{"formula": "cubic Y2O3", "sg": "Ia-3", "case": "F on O's site next to interstitial H, charge -1, spin 1/2, about C1 symmetry, nucleus: Y with 6 O at 2.25 to 2.37 Å, 3.74 Å from the atom with the most spin", "xc": "DD-PBE0 on HSE06 geometries", "remark": "hardly checked against measurements for such a metal; the orbital term is left out, and may be large; the isotropic part lacks core polarization", "⁸⁹Y isotropic hyperfine coupling constant [MHz]": -21.8, "Y-89 axial HFCC b (A∥ = a_iso + 2b) [MHz]": -2.79}
{"formula": "HfZrO4", "sg": "Pc, no. 7", "case": "La–Y defect pair (La_Hf–Y_Hf), polar orthorhombic phase, Hf and Zr in alternate (001) planes, charge -1, spin 1/2, about C1 symmetry, nucleus: Y with 8 O at 2.15 to 2.94 Å, part of the defect, 2.22 Å from the atom with the most spin", "xc": "HSE06", "remark": "this charge is never the stable one; the isotropic part lacks core polarization", "⁸⁹Y isotropic hyperfine coupling constant [MHz]": 7.92, "Y-89 axial HFCC b (A∥ = a_iso + 2b) [MHz]": -0.48}
{"formula": "α-Al2O3", "sg": "R-3c", "case": "C on Al's site next to Y on Al's site, charge 0, spin 1/2, about C1 symmetry, nucleus: Y with 7 O at 1.98 to 2.98 Å, part of the defect, 3.19 Å from the atom with the most spin", "xc": "DD-PBE0 on HSE06 geometries", "remark": "the isotropic part lacks core polarization", "⁸⁹Y isotropic hyperfine coupling constant [MHz]": -8.04, "Y-89 axial HFCC b (A∥ = a_iso + 2b) [MHz]": -0.66}
{"formula": "wurtzite AlN", "sg": "P63mc", "case": "Y on Al's site next to a vacancy of Al, charge 0, spin 3/2, about Cs symmetry, nucleus: Y with 5 N at 2.15 to 2.61 Å, part of the defect, 4.28 Å from the atom with the most spin", "xc": "r²SCAN on HSE06 geometries", "remark": "the isotropic part lacks core polarization", "⁸⁹Y isotropic hyperfine coupling constant [MHz]": 1.75, "Y-89 axial HFCC b (A∥ = a_iso + 2b) [MHz]": -0.63}
{"formula": "monoclinic ZrO2", "case": "Nb–Y defect pair (Nb_Zr–Y_Zr), charge +1, spin 1/2, about C1 symmetry, nucleus: Y with 7 O at 2.18 to 2.36 Å, part of the defect, 2.36 Å from the atom with the most spin", "xc": "PBEsol on HSE06 geometries", "remark": "the isotropic part lacks core polarization", "⁸⁹Y isotropic hyperfine coupling constant [MHz]": 2.58, "Y-89 axial HFCC b (A∥ = a_iso + 2b) [MHz]": 0.05}
{"formula": "A-La2O3", "case": "Al–Y defect pair (Al_La–Y_La), charge -1, spin 1/2, about Cs symmetry, nucleus: Y with 7 O at 2.20 to 2.99 Å and 1 Al at 3.19 Å, part of the defect and with the most spin", "xc": "HSE06", "remark": "the isotropic part lacks core polarization", "⁸⁹Y isotropic hyperfine coupling constant [MHz]": -8.24, "Y-89 axial HFCC b (A∥ = a_iso + 2b) [MHz]": -1.13}